DFT results

Formula, Case, Theory, Remark, ⁷¹Ga QCC (C_Q) [MHz], Quadrupole asymmetry parameter η
low-density non-crystalline InGaZnO4 (mass density 5.53 g/cm³), "Ga atom (bonded to 4 O at 1.85 to 1.92 Å), pristine structure from quench run 2", r²SCAN, such values missed their lab check; a learned potential made the glass, -14.2, 0.82